DFT results

| Formula | Space group | Theory | Distance to the next valence band [eV] |
|---|---|---|---|
| FrGeAt3 | No. 160 | r2SCAN+rVV10 | 0.84 |